Calculated properties

1. MgGaAlO₄ in Cm, monoclinic, neutral Va_Al defect (6-fold site), simulation box of 28 atoms: PBEsol net spin magnetization integrated over the cell 3 Bohr magnetons, maximum site-projected spin moment 0.574 Bohr magnetons
2. In₈Te₂Se₃S₃, neutral Se_In defect (site 7 of 8) in a sheet, simulation box of 32 atoms: r2SCAN net spin magnetization integrated over the cell 1 Bohr magnetons, maximum site-projected spin moment 0.335 Bohr magnetons
3. hafnium oxide in P4₂/nmc, tetragonal, Co_Hf defect, doped with 12.5% cobalt: r2SCAN net spin magnetization integrated over the cell 5 Bohr magnetons, maximum site-projected spin moment 3.185 Bohr magnetons
4. Rb₂AsP₂ in Fmmm, orthorhombic, neutral Va_As defect, simulation box of 30 atoms: MS1 net spin magnetization integrated over the cell 1.001 Bohr magnetons, maximum site-projected spin moment 0.154 Bohr magnetons
5. lithium manganese(III) oxide in Fddd, orthorhombic, neutral Va_O defect, simulation box of 32 atoms: r2SCAN net spin magnetization integrated over the cell 0.000 Bohr magnetons, maximum site-projected spin moment 3.804 Bohr magnetons
6. CaAl₂B₂O₇ in R32, rhombohedral, Cd_Al defect, 1/8 substitution: r2SCAN net spin magnetization integrated over the cell 1 Bohr magnetons, maximum site-projected spin moment 0.506 Bohr magnetons
7. ScNi₂AsO₆ in R3, rhombohedral, Ti_Sc defect, 1/4 substitution: PBEsol+SOC (remark: doubtful) net spin magnetization integrated over the cell 0.204 Bohr magnetons, maximum site-projected spin moment 1.374 Bohr magnetons, magnitude of the largest atomic orbital magnetic moment 0.123 Bohr magnetons
8. Rb₂TeN₂ in C2/c, monoclinic, neutral Va_Te defect, simulation box of 30 atoms: r2SCAN net spin magnetization integrated over the cell 2 Bohr magnetons, maximum site-projected spin moment 0.096 Bohr magnetons
9. Ga₂AlAs₂Sb in Pm, monoclinic, neutral Va_As defect (site 2 of 4), simulation box of 24 atoms: WC (remark: doubtful) net spin magnetization integrated over the cell 0.481 Bohr magnetons, maximum site-projected spin moment 0.097 Bohr magnetons
10. MgCdZnSe₃ in P3m1, trigonal, neutral Va_Zn defect, simulation box of 54 atoms: optPBE-vdW (remark: doubtful: the moment doesn't fit the electron count, so bands are partly filled on this k-mesh) net spin magnetization integrated over the cell 0.924 Bohr magnetons, maximum site-projected spin moment 0.119 Bohr magnetons
11. Ca₃Cu₂Zn₂P₄ in P3̄m1, trigonal, Ge_P defect (3-fold site), 1/12 substitution: PBEsol (remark: doubtful) net spin magnetization integrated over the cell 0.207 Bohr magnetons, maximum site-projected spin moment 0.019 Bohr magnetons
12. aluminum vanadate in F4̄3m, cubic, Ge_Al defect, doped with 25% germanium: r2SCAN+rVV10 net spin magnetization integrated over the cell 1 Bohr magnetons, maximum site-projected spin moment 0.259 Bohr magnetons
13. Cu₂CdGeTe₄ in I4̄2m, tetragonal, Y_Cd defect, 1/4 substitution: TASK (remark: doubtful: the moment doesn't fit the electron count, so bands are partly filled on this k-mesh) net spin magnetization integrated over the cell 0.588 Bohr magnetons, maximum site-projected spin moment 0.080 Bohr magnetons
14. CaV2O6 in C2/m, Re substituting for V, 25% Re: PBEsol net spin magnetization integrated over the cell 2 Bohr magnetons, maximum site-projected spin moment 0.469 Bohr magnetons
15. AuCoO2 in P63/mmc, neutral Co-on-Au antisite, 32-atom cell: LC-ωPBE net spin magnetization integrated over the cell 2 Bohr magnetons
16. 8H polytype of cadmium iodide in P3m1, trigonal, S_I defect (site 2 of 8), 1/24 substitution: r2SCAN+D3(BJ) net spin magnetization integrated over the cell 1 Bohr magnetons, maximum site-projected spin moment 0.602 Bohr magnetons